Simulation summary

Formula  Case  Functional  Remark  Result
N-N bond scission in adsorbed N₂ to give 2 N* on Co(0001)  -  rev-vdW-DF2  -  dTS(N–N) of the breaking bond 1.77 Å; absolute value of the transition-state imaginary frequency, frozen slab 498 cm-1; net Bader charge of the adsorbate at the transition state -1.36 e; zero-point energy correction to the forward activation energy -0.09 eV
ferroelectric Pca2_1 Hf₀.₅Zr₀.₅O₂(111) film sandwiched between Ru(0001) electrodes under short-circuit conditions  abrupt monodomain MFM stack, ordered alloy of 6 cation layers, hcp Ru strained to the ferroelectric, 1/4 additional O per terminal cation at the top electrode, P taken relative to cubic fluorite and pointing away from that electrode  r2SCAN+rVV10  not checked against measurements  top-interface CBO shift from the stoichiometric-interface value 0.08 eV
Si0.5Ge0.5(100)-(2×1), with one H on each dimer atom, then modified (added HCl: 0.8 per nm²)  recoil ejection of Cl from the surface, kick along the outward normal to the Cl atom, which has 1 Cl-Si bond to the surface and is outermost, 1.22 nm² cell at 0 K  r2SCAN molecular dynamics  not checked against measurements  recoil energy at the ejection threshold 4.88 eV; threshold recoil energy divided by the unrelaxed removal energy 1.18
silylation channel of the gas-phase TiBr₄ + SiHCl₃ reaction leading to Ti(SiCl₃)Br₃ + HBr  -  PBE0-D3(BJ)//ωB97X-D3(BJ)  not checked against measurements  activation enthalpy at 298 K relative to the separated reactants on the singlet surface 181.5 kJ/mol